According to HSEsol, a (110)-oriented Sc₄PS₄ surface in I4/m (5.8 Å film) (remark: doubtful: it includes the strain energy of another functional's geometry) has a surface energy per unit area of 1.23 J/m².